compound & symmetry & case & method & remark & result \\
\hline
β-Si3N4(0001) terminated with 6.0 OH nm⁻² and 6.0 NH nm⁻² & - & ordered monolayer of the aminosilane C15H36N2Si (O-H* + R-SiMe2(NMe2) → O-SiMe2R* + HNMe2, R = 11-aminoundecyl), 1-molecule cell, 2 molecules/nm² & rev-vdW-DF2 & this kind of calculation missed its lab check & film thickness from the topmost atom of the uncoated substrate to the topmost atom of the monolayer, ignoring hydrogen 7.8 Å \\
zinc-blende SiC & - & Mg_Si defect, 3C polytype, charge +1, spin 3/2, about Td symmetry, nucleus: C with 3 Si at 1.86 Å and 1 Mg at 2.13 Å, with the most spin, mean of 4 alike & PBEsol on HSE06 geometries & - & ¹³C isotropic hyperfine parameter a_iso 8.00 MHz; dipolar ¹³C hyperfine coupling constant T (A∥ = a_iso + 2T) 10.7 MHz; Voronoi atomic spin population ρ 0.368 electrons \\
CH2CNCCH adsorbed on Co/Si-terminated CoSi2(110) & - & - & detailed balance with unit sticking on rev-vdW-DF2 & this method missed its lab check on binding energies & log10 of the desorption rate constant in s⁻¹ at 200 °C -22.5; log10 of the desorption rate constant in s⁻¹ at 300 °C -14.9; log10 of the desorption rate constant in s⁻¹ at 400 °C -9.7 \\
Dy2O3 & Ia-3 & Bi on Dy's site, on the 8a site with 6 O neighbours at a mean 2.28 Å & DD-RSH-CAM & a further charge may be stable & most positive stable charge state 2 e; lower limit of the stable charge states -2 e \\
wurtzite-type GaN with beryllium substituted on 16.7% and zirconium on 16.7% of the cation sites & - & zero stress, one Ga32Be8Zr8N48 SQS supercell, best unconstrained minimum-energy path found for switching 48 f.u. & r2SCAN+rVV10 & not checked against measurements & switching barrier Eb 76.1 meV per formula unit \\
amorphous HfO2 with 6.7 OH/nm² & - & band of the O-H stretch of weakly hydrogen-bonded OH bonded to two Hf (one mode per cell) at the reacting site after the step O-H* + SiMe3(NMe2) → O-SiMe3* + HNMe2, lateral cell size 1.2 nm² & GGA-PBEsol & one small patch, and a learned potential made the glass; the product may have lower forms & avg. bond length (stretching bonds) 0.974 Å \\
α-cristobalite SiO2(101) surface with 4.9 single silanol groups per nm² & - & Al atom (in CH6AlN2; bonded to N and C, and to 2 O of the surface) of the adsorbed product of the step O-AlMe2* + N2H4 → O-AlMe(NHNH2)* + CH4 (earlier: AlMe3 monomer binds at O-H and loses Me as CH4), surface coverage 0.61 nm⁻² & r2SCAN ΔSCF on r2SCAN+rVV10 geometries & not checked against measurements; the product may have lower forms & binding-energy shift ΔEB of the Al 2p3/2 level relative to Al with 3 C neighbors in gaseous Me3Al 0.26 eV; ΔEIS(Al 2p3/2) relative to Al bonded to 3 C in gaseous AlMe3 0.91 eV; final-state term of the Al 2p3/2 CLS (total minus initial-state part) relative to Al bonded to 3 C in gaseous AlMe3 -0.65 eV \\
WOCl4 on TiN(111) with surface NH groups at full coverage in the next nitrogen lattice positions & - & not dissociated, surface concentration 1.08E14 cm-2 & r2SCAN+rVV10 & not checked against measurements; an idealized termination & adsorbate binding energy Eb (more negative = stronger binding) -2.17 eV \\
amorphous gallium zinc oxide with an atomic Ga:Zn ratio of 1:5 & - & O atom (bonded to 1 Ga and 3 Zn; 2.74 Å from the defect) at an O vacancy holding one H (charge +1; as H on metal; the missing O was bonded to 4 Zn; nearest metals Zn at 1.9 Å, Zn at 2.0 Å, Zn at 2.0 Å, Zn at 2.4 Å and Zn at 3.1 Å) & HSE06 on r2SCAN geometries & such values missed their lab check; a learned potential made the glass; the sign means little, as η is near 1 & oxygen-17 quadrupolar coupling C_Q -2.22 MHz \\
gas-phase proton-transfer reaction Mo(OH)Cl4 + H2O → Mo(OH)2Cl3 + HCl & - & - & transition-state theory with Eckart tunneling on ωB97M-V//ωB97X-D3(BJ) & this method missed its lab check on rates & log₁₀[k∞(100 °C)/(cm³ molec⁻¹ s⁻¹)] -15.1; log₁₀[k∞(200 °C)/(cm³ molec⁻¹ s⁻¹)] -14.9; log₁₀[k∞(300 °C)/(cm³ molec⁻¹ s⁻¹)] -14.7; log₁₀[k∞(400 °C)/(cm³ molec⁻¹ s⁻¹)] -14.5 \\
an N dangling bond (backed by two Si) near the interface of Si3N4 on the polar faces of Al0.25Ga0.75N & - & 1.8 Å into the amorphous Si3N4 from interface 2, the N face, (000-1), of Al0.25Ga0.75N against Si3N4, total charge 0, reaction: N• + H2 → N-H + H & HSE & one path at one site in one model; the dangling bond's spin starts on another atom; not checked against measurements & energy of the separated products relative to the separated reactants -0.22 eV \\
clean (111) surface of Cu & - & reaction Co(C5H5)(CO)* → Co(C5H5)* + CO* (further dissociation; following CoCp(CO)2 → Co(C5H5)(CO)* + CO*; the grafted Co is bonded to three Cu of the surface), 0.88 nm² slab cell & r2SCAN+rVV10 & not checked against measurements & E_act 0.81 eV; reverse barrier 0.20 eV \\